Compound; Symmetry; Case; Functional; Remark; Result
MnPtCuAl(110) surface; F-43m; 4.2 Å thick film; HSE06 hybrid DFT; -; largest spin moment on one atom 4.436 μB
Ga4AlAsSb4; Cm; neutral Ga vacancy (V_{Ga}) (site 2 of 4), 30-atom supercell, referenced to the pure elements; LAK; doubtful: it includes the strain energy of another functional's geometry; formation energy 2.68 eV
MnAlSi(110) surface; I4mm; 6.4 Å thick film; GGA-PBEsol; -; work function 4.50 eV
Ti2WCr3; P4/mmm; -; r2SCAN meta-GGA; -; volume 14.3 Å³/atom
Ag2W2O7; P-1; V substituting for W (5-fold site), 1 in 8; PET-OMAD-S (machine-learned potential); -; substitution energy 0.10 eV
LaCrP2O8; P-3; neutral P vacancy (V_{P}), 36-atom supercell, referenced to the pure elements; r2SCAN meta-GGA; doubtful: two programs disagree under PBEsol; formation energy 11.46 eV
Ca3Mg7In4; P-1; -; r2SCAN meta-GGA; -; density of states within about 0.4 eV of the Fermi level 0.436 states/eV per atom
Ba4Hg2AsP3; Cm; -; M06-SX; -; calculated band gap 0.86 eV
LiHSe; Cc; neutral Se interstitial (Se_{i}), cell size N_atoms = 72; MN15; -; "calculated widest gap near the Fermi level 4.960 eV; calculated gap between filled and empty levels 4.960 eV"
Ga2SSeTe; Cm; -; r2SCAN meta-GGA; -; volume 26.7 Å³/atom
Ti2CO; I41/amd; -; HSE06 hybrid DFT; -; density of states within about 0.4 eV of the Fermi level 0.278 states/eV per atom
Sc2Se2Te(100) surface; Immm; 7.8 Å thick film; DFT-LDA; -; electron affinity 4.34 eV
TaTiSi; P4/mbm; -; HSE06 hybrid DFT; -; bulk modulus 194 GPa
K2PbCr2O8; R-3m; neutral O vacancy (V_{O}) (site 1 of 2), 26-atom supercell, referenced to the pure elements; r2SCAN+rVV10; doubtful: it includes the strain energy of another functional's geometry; formation energy 4.06 eV
ordered Si0.375Ge0.625; Amm2; -; GGA-PBEsol; -; "highest zone-centre vibration of the computed cell 417.8 cm⁻¹; energy of mixing from Si and Ge in the I4/mmm structure 20.22 meV/atom"
SrMgPt2Zn; I-4m2; Ca substitutional on Sr (Ca_{Sr}), on 1 of 5 sublattice sites; r2SCAN meta-GGA; -; "lattice constant a 4.158 Å; lattice constant c 11.71 Å; mean distance from the doped site to its 16 nearest neighbours 3.395 Å; change in volume per atom -1.102 %"